{"formula": "clean (10-10) surface of GaN", "case": "reaction Ga(CH3)3(g) → Ga(CH3)2* + CH3* (dissociative adsorption; Ga(CH3)2 goes to the N atom and CH3 to the Al atom) at two bonded surface atoms (bare Al and bare N), lateral cell area of 1.32 nm²", "xc": "r2SCAN+rVV10", "ZPE(product) − ZPE(separated reactants) [eV]": 0.05}
{"formula": "gas-phase reaction Nb(NtBu)Cl3 → Nb(NtBu)Cl2 + Cl", "xc": "a collision-limit estimate on r2SCAN-D4//PBE0-D3(BJ)", "remark": "not checked against measurements", "log10 of an upper bound on the high-pressure rate constant in s⁻¹ at 200 °C": -31.7, "log10 of an upper bound on the high-pressure rate constant in s⁻¹ at 300 °C": -23.0, "log10 of an upper bound on the high-pressure rate constant in s⁻¹ at 400 °C": -16.8}
{"formula": "N_O in a-InGaZnO4", "case": "O site, first coordination shell in the undefected structure: 2 Ga (1.89, 1.89 Å) + 1 In (2.20 Å)", "xc": "DFT-r2SCAN", "remark": "a learned potential made the glass; not checked against measurements, and a related check on crystals missed; the RPA puts such levels lower in energy; one site in one model", "(+/−) transition level below the conduction band [eV]": 0.40}
{"formula": "tetragonal pentatungsten trisilicide", "xc": "TASK", "remark": "not checked against measurements", "Fermi surface area (both spin channels included) [Å⁻²]": 19.0, "mean Fermi velocity vF [×10⁵ m/s]": 4.62, "density of states at the Fermi level [states/(eV atom)]": 0.411}
{"formula": "Pt(CH3)2 + N2H4 → Pt(CH3)2(NH2)2 (gas phase, oxidative addition)", "xc": "transition-state theory with Eckart tunneling on ωB97M-V//ωB97X-D3(BJ)", "remark": "this method missed its lab check on rates; spin-contaminated; may be far slower at low pressure", "log10(k∞/cm³ molecule⁻¹ s⁻¹) at 100 °C": -24.0, "log10(k∞/cm³ molecule⁻¹ s⁻¹) at 200 °C": -22.0, "log10(k∞/cm³ molecule⁻¹ s⁻¹) at 300 °C": -20.6, "log10(k∞/cm³ molecule⁻¹ s⁻¹) at 400 °C": -19.6}
{"formula": "diamond cubic silicon", "case": "fluorine interstitial complexed with arsenic at a substitutional site (F_i–As_Si), ground-state configuration in each charge state", "xc": "DFT-HSE06", "formation energy relative to the unstrained crystal at -1.5% hydrostatic volume strain, defect charge 0 [meV]": 89, "formation energy relative to the unstrained crystal at +1.5% hydrostatic volume strain, defect charge 0 [meV]": -87, "ΔEf at -2% biaxial strain in the (001) plane, lowest-energy defect orientation, q = 0 [meV]": 149, "ΔEf at +2% biaxial strain in the (001) plane, lowest-energy defect orientation, q = 0 [meV]": -146, "formation enthalpy change of the defect in charge state 0 with uniaxial loading along [110] to -1% strain, preferred orientation [meV]": 32, "formation enthalpy change of the defect in charge state 0 with uniaxial loading along [110] to +1% strain, preferred orientation [meV]": -37}
{"formula": "amorphous SiO2 with 4.1 OH per nm²", "case": "reaction [C2H3O2]* + MoO2Br2 → Br* + [C2H3O2]MoO2Br at a full inhibitor layer of acetic acid (bound by AcOH + OH* → C2H3O2* + H2O; 3.4 per nm²), less one molecule per cell,, 1.45 nm² cell, gas at 10 Pa", "xc": "transition-state theory on HSE06-D3(BJ)//r2SCAN+rVV10", "remark": "not checked against measurements; one patch of a glass that a learned potential made; the slab has a lower form; with estimated vibrations", "log10 of the net turnover frequency in s⁻¹ at 250 °C, neglecting competing reactions": -10.1, "log10 of the net turnover frequency in s⁻¹ at 400 °C, neglecting competing reactions": -8.0, "log10 of the net turnover frequency in s⁻¹ at 550 °C, neglecting competing reactions": -6.7}
{"formula": "amorphous HfO2 with 6.7 OH per nm²", "case": "H2O adsorbed on a full inhibitor layer of CF3COOH (bound by CF3COOH + OH* → C2O2F3* + H2O; 4.2 per nm²), 1.19 nm² cell", "xc": "ωB97M-V//r2SCAN+rVV10", "remark": "r2SCAN+rVV10 missed its lab check on layers' densities and losses; one patch of a glass that a learned potential made", "adsorption energy of the intact molecule, negative when bound [eV]": -1.29}
{"formula": "BPSG oxide with atomic ratios B/Si = 3/14 and P/Si = 2/14 (simulation cell Si28B6P4O75)", "case": "reaction P-O + NH3 → P-NH2 + H-O of one molecule with one P-O bond, at one 1.58 Å bond picked for a low transition state and for a low product, with the attacked P bonded to 4 O, and the leaving O to 1 P and 1 Si at an angle of 122° to the bond, at the transition state", "xc": "r2SCAN+rVV10", "remark": "the glass is a bond-switching model", "net Bader charge of the phosphorus atom under attack [e]": 3.61, "q_Bader(leaving O) [e]": -1.51, "Bader effective charge of the N atom originating from the molecule [e]": -1.47, "net Bader charge on the transferring H [e]": 0.57}
{"formula": "perovskite YScO3", "case": "stress-free, space group Pnma, pseudocubic axes a ≤ b ≤ c", "xc": "DFT (LDA)", "remark": "the same calculation in PBEsol on the r2SCAN+rVV10 structure missed its lab check", "optical dielectric constant ε_opt (E ∥ a)": 4.87, "high-frequency relative permittivity ε∞ in the b direction": 4.87, "cc component of the high-frequency dielectric tensor ε∞": 4.60}
{"formula": "(01-12) InF3", "case": "reaction In* + F* + H(Me2amd)(g) → In(Me2amd)* + HF(g) (Me2amd = N,N'-dimethylacetamidinate) at a top In atom (originally bonded to 6 F), A = 1.17 nm² per surface cell", "xc": "HSE06-D3(BJ)//r2SCAN+rVV10", "remark": "not checked against measurements", "reaction energy of ligand uptake [eV]": -0.79}
{"formula": "an adatom of Au on the S face on free-standing monolayer WSSe (Janus 2H)", "xc": "dielectric-dependent range-separated hybrid r2SCAN", "thermodynamically stable charge state with the Fermi level at mid-gap [e]": 0.00, "most positive stable charge state [e]": 1, "lowest stable charge state [e]": -1}
{"formula": "bare Cu(111) against SiOCH (modelled by methylated amorphous SiO2 with 2.8 Si-CH3 and 1.4 OH per nm²)", "case": "initial uptake of bis(ethylcyclopentadienyl)ruthenium after the inhibitor trichloro(propyl)silane (100 Pa; a full layer wherever it stays), under 10 Pa of precursor", "xc": "transition-state theory on r2SCAN+rVV10 (no better than guessing on published processes)", "remark": "this method missed its lab check on sticking probabilities; first steps on ideal surfaces, not a film's selectivity; one patch of a glass that a learned potential made; the slab may have a lower form; this approach missed its lab check on selectivity; uptake on Cu(111) may be too high; uptake on SiOCH may be too high", "log10 uptake rate on Cu(111) minus log10 uptake rate on SiOCH at 250 °C": 9.1}
{"formula": "AlH2F/Al3Ti(110) (Al-terminated)", "xc": "r2SCAN+rVV10//rev-vdW-DF2", "remark": "the same calculation in rev-vdW-DF2 missed its lab check on binding energies", "Gibbs free energy change on adsorption (harmonic) at 200 °C and 10 Pa [eV]": -0.82, "Gibbs free energy change on adsorption (harmonic) at 300 °C and 10 Pa [eV]": -0.56, "Gibbs free energy change on adsorption (harmonic) at 400 °C and 10 Pa [eV]": -0.31}
{"formula": "H3PO4-induced splitting of Ga(OH)2(H2O)-AsH2 (GaAs model cluster) at its Ga–As bond under aqueous conditions", "case": "microsolvated by 2 extra waters, 1 mol/L etchant, metal binds the entering ligand first", "xc": "ωB97M-V/C-PCM//B3LYP-D4", "remark": "this method missed its lab check; the change with temperature is unreliable; the metal has fewer neighbors than in many solids, so may react far more easily than its film; the metal may hold too few waters; ωB97M-V's barriers on metals are below measured ones", "per-bond log10 TST rate (rate in s⁻¹) for 1 M etchant at T = 80 °C": -0.4, "per-bond log10 TST rate (rate in s⁻¹) for 1 M etchant at T = 160 °C": 2.1}
{"formula": "isolated Cl⁰–Re⁰ atom pair", "case": "ΔE = E_pair − ΣE_atom, lowest electronic state identified", "xc": "scalar-relativistic r2SCAN", "remark": "not checked against measurements", "pair potential V(r) at r = 0.7 Å [eV]": 565.6, "pair potential V(r) at r = 0.8 Å [eV]": 343.3, "pair potential V(r) at r = 0.9 Å [eV]": 210.4}
{"formula": "Co on W's site beside an adatom of H in free-standing monolayer 2H-WS2", "xc": "DFT-HSE06", "remark": "such sites, shapes and spins missed their lab check", "nearest-neighbor Co–S distance in charge state 0 [Å]": 2.20, "QB(Co) at q = 0 [e]": 0.58, "nearest-neighbor H–S distance in charge state 0 [Å]": 1.35, "height of the H atom above the outermost atomic plane (q = 0) [Å]": 1.13, "QB(H) at q = 0 [e]": 0.00, "M_tot (spin only, q = -1) [Bohr magnetons]": 1}
{"formula": "the gas-phase reaction Sc(Me-amd)Cp2 → Sc(CH3NC(CH3)NCH2)Cp2 + H", "case": "Me-amd: N,N'-dimethylacetamidinate", "xc": "optB88-vdW//PBE0-D3(BJ)", "remark": "not checked against measurements", "molar enthalpy of reaction at 298 K [kJ mol⁻¹]": 340.4}
{"formula": "aqueous [Ni(HS)(H2O)5]⁺", "case": "octahedral, triplet; ligand, in any protonation state: sulfide", "xc": "ωB97M-V/SMD//B3LYP-D4 with 12 explicit outer waters", "sum of IAO charges on the outer-shell water molecules [e]": 0.34}
{"formula": "oxygen interstitial defect in amorphous In-Ga-Zn oxide of metal composition In:Ga:Zn = 1:3:6", "case": "site that at defect charge 0 hosts a peroxo group, with two O–Zn bonds of 1.96 and 1.98 Å from one O and two of 2.01 and 2.07 Å from the other", "xc": "DFT-r2SCAN", "remark": "a learned potential made the glass; not checked against measurements, and a related check on crystals missed; a single hole may be bound too weakly; one site in one model", "(−/2−) double acceptor level below the conduction band [eV]": 0.88, "(−/2−) double acceptor level above the valence band [eV]": 0.67}
{"formula": "gaseous PbBr2", "case": "name: lead dibromide", "xc": "ωB97X-D3(BJ)", "zero-point energy correction [eV]": 0.033}
{"formula": "the reaction Al(CH3CH(CH2)CH3)2(acac)* → Al(CH3CH(CH2)CH3)(acac)* + CH3CH(CH2)CH3* on Al/Co-terminated CoAl(110)", "case": "acac: acetylacetonate", "xc": "rev-vdW-DF2", "remark": "this method puts whole depositions too far uphill; the program warned about an electronic state", "reaction energy at infinite separation of the adsorbed species [eV]": -0.72}
{"formula": "HfPtSi", "sg": "Pnma", "case": "r2SCAN structure, axes b < a < c", "xc": "DFT-HSE06", "remark": "its Fermi surface is small, so slight doping could change this greatly", "Sharvin conductance per unit area through the (111) plane [×10¹⁵ S/m²]": 0.0493}
{"formula": "free-standing rutile (P42/mnm) SnO2(110) slab with 3 cation layers", "case": "pristine surface", "xc": "r2SCAN+rVV10", "remark": "not checked against measurements", "surface energy σ (mean of both faces) [J m-2]": 1.59, "ΔE vs. bulk rutile (P42/mnm) [meV per cation]": 710.8, "absolute vacuum-level difference between the two surfaces [eV]": 0.00}
{"formula": "gaseous SiCl3(NCO)⁺", "case": "doublet, cation of: trichloro(isocyanato)silane", "xc": "ωB97X-D3(BJ)", "shortest centre–ligand Si–Cl bond distance [Å]": 1.972, "longest center-to-ligand Si–Cl distance [Å]": 2.033, "interatomic distance d(Si-N) [Å]": 1.776, "smallest angle between two Si–Cl bonds at the same Si atom [°]": 114, "largest angle subtended at Si by two Cl atoms [°]": 116, "minimum bond angle θ(Cl–Si–N) [°]": 87}
{"formula": "AlN(0001), with three F for every four top Al atoms", "case": "etch step *AlF + *N + HF(g) + H2O(g) → *AlF-F + *N-H + H2O(g) (HF splitting its H-F bond over AlF and N, with H2O as the proton's relay), initial N–Al bond lengths of 1.91, 1.93, 1.94 and 1.95 Å for one N at the site, 1.00 nm² cell", "xc": "rev-vdW-DF2//r2SCAN+rVV10", "remark": "not checked against measurements; a higher saddle may lie on the way; a lower path may exist; other bonds change too; the polar slab has an unscreened field; the saddle covers only a later part of the step", "activation energy from the adsorbed state [eV]": 2.49, "barrier height relative to the separated reactants [eV]": -0.89}
{"formula": "isolated K atom on free-standing monolayer 1H-MoS2 with one ring bounded by three vacant S columns", "xc": "rev-vdW-DF2 on r2SCAN+rVV10 geometries", "remark": "the same calculation in r2SCAN+rVV10 missed its lab check", "Eb at the lowest-energy site, relative to the free atom (positive = bound) [eV]": 3.27, "transition-state energy for penetration relative to the free atom [eV]": 2.08, "most favorable site energy, adatom on the perfect sheet as reference [eV]": -1.65, "energy relative to an adatom on the pristine sheet at the transition state for passing through [eV]": 3.70}
{"formula": "EtSH adsorbed on a free monolayer of MoS2, with one top S in 16 missing", "case": "associative (non-dissociative) adsorption at 0.72 nm⁻²", "xc": "r2SCAN+rVV10", "shortest adsorbate–surface S–Mo distance [Å]": 2.46, "largest change in sulfur-carbon bond length on adsorption [Å]": 0.068, "largest change in sulfur-hydrogen bond length on adsorption [Å]": 0.062}
{"formula": "zero-bias MIM junction of FE Hf0.5Zr0.5O2(001) (Pca2_1) with Mo(110) on both sides", "case": "8 cation planes thick, ordered alloy, bcc Mo strained to fit the film, abrupt single-domain model, polarization counted from cubic fluorite, with 1/2 O removed and 1/2 N added for each outermost cation at its top interface, polarized toward the top interface", "xc": "r2SCAN+rVV10", "remark": "not checked against measurements", "Pz(film center)/Pz(bulk) [%]": 97}
{"formula": "bare C54-TiSi2(001)", "case": "tetrakis(dimethylamido)hafnium adsorbed on a full inhibitor layer of 3-hexyne (bound by hexyne → C6H9* + H*; 2.6 per nm²), 1.57 nm² cell", "xc": "r2SCAN+rVV10", "remark": "the slab has a lower form", "closest H···H contact between the adsorbed molecule and the inhibitor layer [Å]": 1.98, "elevation of the precursor's Hf above the highest non-hydrogen atom of the undisturbed layer [Å]": 3.0, "sum of the Bader net atomic charges over the adsorbed molecule [e]": 0.01}
{"formula": "otherwise H-covered Ge(001) with a (2×1) reconstruction", "case": "reaction Si2H6(g) → Si2H5* + H* (dissociative adsorption) at the two atoms of one dimer (bare Ge and bare Ge), lateral cell area of 2.56 nm²", "xc": "HSE06-D3(BJ)//r2SCAN+rVV10 with a ωB97M-V cluster correction", "remark": "r2SCAN+rVV10 missed its lab check on barriers", "activation energy from the adsorbed state [eV]": 0.72, "transition state energy with respect to the isolated reactants [eV]": 0.11, "ΔE‡_rev [eV]": 2.01, "overall barrier height, largest energy difference between any state and a later, higher one [eV]": 0.72}
{"formula": "cubic cadmium telluride", "sg": "#216", "case": "glide on (110) with slip vector 1/2[1-10]", "xc": "DFT-r2SCAN", "remark": "not checked against measurements", "unstable stacking fault energy γ_usf with relaxation only normal to the slip plane [mJ/m²]": 566, "fractional slip displacement at the energy maximum, relaxed only along the plane normal": 0.5, "ideal shear strength (atoms relaxed only normal to the slip plane) [GPa]": 4.32}